crystal & space group & case & method & remark & result \\
\hline
4H-SiC & - & C–B complex (C$_{Si}$–B$_{Si}$), 4H polytype, charge 0, spin 1/2, on the quasi-cubic site of Si and the quasi-cubic site of Si, about C1 symmetry, nucleus: C with 1 C at 1.67 Å and 3 Si at 1.92 to 1.94 Å, 2.53 Å from the atom with the most spin & r²SCAN on HSE06 geometries & in a test radical the isotropic part was over 25% off the all-electron value & isotropic ¹³C hyperfine coupling constant 53.3 MHz; anisotropic ¹³C HFC A$_{aniso}$ (A∥ = A$_{iso}$ + 2A_aniso) 5.93 MHz \\
C & Fd-3m & Cd on C's site, charge -1, spin 1/2, about C3v symmetry, nucleus: C with 3 C at 1.48 to 1.50 Å and 1 Cd at 1.90 Å, 3.09 Å from the atom with the most spin, mean of 3 alike & DFT-HSE06 & - & isotropic ¹³C hyperfine coupling constant 4.41 MHz; anisotropic ¹³C HFC A$_{aniso}$ (A∥ = A$_{iso}$ + 2A_aniso) 6.53 MHz; spin-up minus spin-down electron count in the atom's Voronoi cell 0.049 electrons; atomic s spin population ρ$_s$ (PAW sphere) 0.002 electrons; PAW-sphere p spin population of the atom 0.032 electrons \\
m-ZrO$_2$ & - & C–C complex (C$_{O}$–C$_{O}$), charge +1, spin 1/2, on the O site with 3 Zr at a mean 2.09 Å and the O site with 3 Zr at a mean 2.09 Å, about C1 symmetry, nucleus: C with 1 C at 1.29 Å and 3 Zr at 2.24 to 2.69 Å, part of the defect, 1.29 Å from the atom with the most spin & DFT-HSE06 & - & isotropic ¹³C hyperfine coupling constant 6.33 MHz; anisotropic ¹³C HFC A$_{aniso}$ (A∥ = A$_{iso}$ + 2A_aniso) 21.7 MHz; spin-up minus spin-down electron count in the atom's Voronoi cell 0.238 electrons; atomic s spin population ρ$_s$ (PAW sphere) 0.004 electrons; PAW-sphere p spin population of the atom 0.103 electrons \\
monoclinic HfO2 & P21/c & C on O's site next to Ti on Hf's site, charge +1, spin 1/2, on the O site with 3 Hf at a mean 2.08 Å, about C1 symmetry, nucleus: C with 1 O at 1.39 Å, 1 Ti at 1.96 Å and 2 Hf at 2.36 to 2.68 Å, part of the defect and with the most spin & DFT-HSE06 & this charge is never the stable one & isotropic ¹³C hyperfine coupling constant 63.3 MHz; anisotropic ¹³C HFC A$_{aniso}$ (A∥ = A$_{iso}$ + 2A_aniso) 54.7 MHz; spin-up minus spin-down electron count in the atom's Voronoi cell 0.615 electrons; atomic s spin population ρ$_s$ (PAW sphere) 0.019 electrons; PAW-sphere p spin population of the atom 0.305 electrons \\
sapphire (Al$_2$O$_3$) & - & Mg–C complex (Mg$_{Al}$–C$_{Al}$), charge +3, spin 3/2, about C1 symmetry, nucleus: C with 3 O at 1.28 to 1.31 Å, part of the defect, 2.8 Å from the atom with the most spin & DFT-HSE06 & the ground state is unsure & isotropic ¹³C hyperfine coupling constant -0.13 MHz; anisotropic ¹³C HFC A$_{aniso}$ (A∥ = A$_{iso}$ + 2A_aniso) 0.53 MHz; spin-up minus spin-down electron count in the atom's Voronoi cell 0.004 electrons; PAW-sphere p spin population of the atom 0.002 electrons \\
h-BN & P63/mmc & C on N's site next to C on N's site, at the measured lattice, charge +1, spin 1/2, about C2v symmetry, nucleus: C with 3 B at 1.51 to 1.54 Å, part of the defect and with the most spin, mean of 2 alike & DFT-HSE06 & - & isotropic ¹³C hyperfine coupling constant 13.2 MHz; anisotropic ¹³C HFC A$_{aniso}$ (A∥ = A$_{iso}$ + 2A_aniso) 23.9 MHz; spin-up minus spin-down electron count in the atom's Voronoi cell 0.274 electrons; atomic s spin population ρ$_s$ (PAW sphere) 0.007 electrons; PAW-sphere p spin population of the atom 0.133 electrons \\